Simulation summary

Task: estimate the HSE06+BSE result for wurtzite beryllium sulphide in P6₃mc (+1% biaxial strain in the (0001) plane) (remark: doubtful: the reference from which the result counts may be unsound).
Answer: binding energy of the lowest zero-momentum exciton 0.315 eV